First-principles data

compound & system & functional & lowest optical phonon at the zone centre (negative if imaginary) [cm⁻¹] \\
\hline
nickel(II) bromide & 2D sheet & SevenNet-0 (machine-learned potential) & 82.47 \\